Nb2V3Mo [R-3m]
functional: r2SCAN
formation energy: -0.10 eV/atom